We ran r²SCAN on Cu2YSr2TlO7 (P4/mmm) and found that its equilibrium crystal shape (ECS) elongation is 1.16, its flatness of the equilibrium crystal habit is 1, its weighted surface energy of the Wulff shape is 1.058 J m-2 and its ΔEf (5 nm particle) is -1.993 eV atom⁻¹.
When Sc2TeSe (R3m) is calculated with r²SCAN, the equilibrium crystal shape (ECS) elongation is 1, the flatness of the equilibrium crystal habit is 1.06, the area fraction of the dominant facet family in the Wulff shape is 76 %, the weighted surface energy of the Wulff shape is 0.65 J m-2, the ΔEf (5 nm particle) is -1.441 eV atom⁻¹ and the Wulff crystal sphericity is 0.87.
We ran r2SCAN+rVV10 on T′-lanthanum cuprate and found that its equilibrium crystal shape (ECS) elongation is 1, its flatness of the equilibrium crystal habit is 1.178, its weighted surface energy of the Wulff shape is 1.18 J m-2, its ΔEf (5 nm particle) is -2.792 eV atom⁻¹ and its Wulff crystal sphericity is 0.93.
When CdAgF6 (P-1) is calculated with r2SCAN+rVV10, the equilibrium crystal shape (ECS) elongation is 1.199, the flatness of the equilibrium crystal habit is 1.06, the area fraction of the dominant facet family in the Wulff shape is 29 %, the weighted surface energy of the Wulff shape is 0.40 J m-2 and the ΔEf (5 nm particle) is -1.491 eV atom⁻¹.
When BaTe2O6 (Cmcm) is calculated with r²SCAN, the equilibrium crystal shape (ECS) elongation is 1.23, the flatness of the equilibrium crystal habit is 1.16, the area fraction of the dominant facet family in the Wulff shape is 39 %, the weighted surface energy of the Wulff shape is 0.711 J m-2, the ΔEf (5 nm particle) is -1.595 eV atom⁻¹ and the Wulff crystal sphericity is 0.92.
When AlIn7P8 (F-43m) is calculated with r2SCAN+rVV10, the equilibrium crystal shape (ECS) elongation is 1, the flatness of the equilibrium crystal habit is 1, the area fraction of the dominant facet family in the Wulff shape is 91 %, the weighted surface energy of the Wulff shape is 0.89 J m-2, the ΔEf (5 nm particle) is -0.210 eV atom⁻¹ and the Wulff crystal sphericity is 0.924.
When In2Mg2Sr (I4/mmm) is calculated with r2SCAN+rVV10, the equilibrium crystal shape (ECS) elongation is 1.04, the flatness of the equilibrium crystal habit is 1, the area fraction of the dominant facet family in the Wulff shape is 42 %, the weighted surface energy of the Wulff shape is 0.86 J m-2, the ΔEf (5 nm particle) is -0.190 eV atom⁻¹ and the Wulff crystal sphericity is 0.96.
When Sc4TlSe3 (P6_3/mmc) is calculated with r²SCAN, the equilibrium crystal shape (ECS) elongation is 1.21, the flatness of the equilibrium crystal habit is 1, the area fraction of the dominant facet family in the Wulff shape is 41 %, the weighted surface energy of the Wulff shape is 0.84 J m-2, the ΔEf (5 nm particle) is -1.297 eV atom⁻¹ and the Wulff crystal sphericity is 0.95.
We ran r2SCAN+rVV10 on Sc4Sb3S (Cmmm) and found that its equilibrium crystal shape (ECS) elongation is 1.1, its flatness of the equilibrium crystal habit is 1.005, its area fraction of the dominant facet family in the Wulff shape is 69 %, its weighted surface energy of the Wulff shape is 0.67 J m-2, its ΔEf (5 nm particle) is -1.183 eV atom⁻¹ and its Wulff crystal sphericity is 0.81.
We ran r²SCAN on BiSc2Se (R-3m) and found that its equilibrium crystal shape (ECS) elongation is 1.02, its flatness of the equilibrium crystal habit is 1, its area fraction of the dominant facet family in the Wulff shape is 100 %, its weighted surface energy of the Wulff shape is 0.448 J m-2, its ΔEf (5 nm particle) is -1.192 eV atom⁻¹ and its Wulff crystal sphericity is 0.81.
We ran r²SCAN on α-cobalt (P6_3/mmc) and found that its equilibrium crystal shape (ECS) elongation is 1, its flatness of the equilibrium crystal habit is 1.04, its area fraction of the dominant facet family in the Wulff shape is 40 %, its weighted surface energy of the Wulff shape is 2.412 J m-2, its ΔEf (5 nm particle) is 0.231 eV atom⁻¹ and its Wulff crystal sphericity is 0.95. Experimentally, Co (P63/mmc) has a mean surface energy of 2.1 J/m² (β (HCP)).
When Ni3Fe7 (C2/m) is calculated with r²SCAN, the equilibrium crystal shape (ECS) elongation is 1.036, the flatness of the equilibrium crystal habit is 1.01, the weighted surface energy of the Wulff shape is 2.38 J m-2, the ΔEf (5 nm particle) is 0.180 eV atom⁻¹ and the Wulff crystal sphericity is 0.95.
We ran r²SCAN on NbLaBa2O6 (C2/m) and found that its equilibrium crystal shape (ECS) elongation is 1.02, its flatness of the equilibrium crystal habit is 1.12, its area fraction of the dominant facet family in the Wulff shape is 32 %, its weighted surface energy of the Wulff shape is 0.898 J m-2, its ΔEf (5 nm particle) is -3.177 eV atom⁻¹ and its Wulff crystal sphericity is 0.92.
We ran r²SCAN on TiHf12N7 (R-3) and found that its equilibrium crystal shape (ECS) elongation is 1, its flatness of the equilibrium crystal habit is 1, its weighted surface energy of the Wulff shape is 1.789 J m-2 and its ΔEf (5 nm particle) is -1.090 eV atom⁻¹.
We ran r2SCAN+rVV10 on MgCdSi2As4 (I-4) and found that its equilibrium crystal shape (ECS) elongation is 1, its flatness of the equilibrium crystal habit is 1.014, its area fraction of the dominant facet family in the Wulff shape is 51 %, its weighted surface energy of the Wulff shape is 0.85 J m-2, its ΔEf (5 nm particle) is -0.141 eV atom⁻¹ and its Wulff crystal sphericity is 0.93.
When La8Ge5Se (I-4) is calculated with r²SCAN, the equilibrium crystal shape (ECS) elongation is 1.03, the flatness of the equilibrium crystal habit is 1, the weighted surface energy of the Wulff shape is 0.90 J m-2, the ΔEf (5 nm particle) is -0.915 eV atom⁻¹ and the Wulff crystal sphericity is 0.97.
When Sc2Mn3Si (P63/mmc) is calculated with r²SCAN, the equilibrium crystal shape (ECS) elongation is 1, the flatness of the equilibrium crystal habit is 1.019, the area fraction of the dominant facet family in the Wulff shape is 31 %, the weighted surface energy of the Wulff shape is 1.65 J m-2, the ΔEf (5 nm particle) is -0.166 eV atom⁻¹ and the Wulff crystal sphericity is 0.97.
When In4Mg7La3 (C2/m) is calculated with r2SCAN+rVV10, the equilibrium crystal shape (ECS) elongation is 1, the flatness of the equilibrium crystal habit is 1.086, the area fraction of the dominant facet family in the Wulff shape is 16 %, the weighted surface energy of the Wulff shape is 1.03 J m-2, the ΔEf (5 nm particle) is -0.184 eV atom⁻¹ and the Wulff crystal sphericity is 0.96.
When Y3H2 (P63/mmc) is calculated with r2SCAN+rVV10, the equilibrium crystal shape (ECS) elongation is 1.07, the flatness of the equilibrium crystal habit is 1, the weighted surface energy of the Wulff shape is 1.23 J m-2, the ΔEf (5 nm particle) is -0.276 eV atom⁻¹ and the Wulff crystal sphericity is 0.94.
We ran r2SCAN+D4 on 1T-silicon ditelluride and found that its equilibrium crystal shape (ECS) elongation is 1.03, its flatness of the equilibrium crystal habit is 1, its area fraction of the dominant facet family in the Wulff shape is 60 %, its weighted surface energy of the Wulff shape is 0.13 J m-2, its ΔEf (5 nm particle) is 0.075 eV atom⁻¹ and its Wulff crystal sphericity is 0.89.
When ZnKSb (P6_3/mmc) is calculated with r2SCAN+rVV10, the equilibrium crystal shape (ECS) elongation is 1, the flatness of the equilibrium crystal habit is 1.22, the area fraction of the dominant facet family in the Wulff shape is 40 %, the weighted surface energy of the Wulff shape is 0.55 J m-2, the ΔEf (5 nm particle) is -0.369 eV atom⁻¹ and the Wulff crystal sphericity is 0.96.
We ran r2SCAN+rVV10 on RhZrP (Pnma) and found that its equilibrium crystal shape (ECS) elongation is 1, its flatness of the equilibrium crystal habit is 1.06, its area fraction of the dominant facet family in the Wulff shape is 37 %, its weighted surface energy of the Wulff shape is 2.207 J m-2, its ΔEf (5 nm particle) is -1.145 eV atom⁻¹ and its Wulff crystal sphericity is 0.93.
We ran r²SCAN on InCo2Y2 (Cmmm) and found that its equilibrium crystal shape (ECS) elongation is 1.03, its flatness of the equilibrium crystal habit is 1.14, its area fraction of the dominant facet family in the Wulff shape is 28 %, its weighted surface energy of the Wulff shape is 1.301 J m-2, its ΔEf (5 nm particle) is -0.121 eV atom⁻¹ and its Wulff crystal sphericity is 0.95.
We ran r²SCAN on ZnPt3B (R-3m) and found that its equilibrium crystal shape (ECS) elongation is 1, its flatness of the equilibrium crystal habit is 1.11, its area fraction of the dominant facet family in the Wulff shape is 28 %, its weighted surface energy of the Wulff shape is 1.47 J m-2, its ΔEf (5 nm particle) is -0.261 eV atom⁻¹ and its Wulff crystal sphericity is 0.95.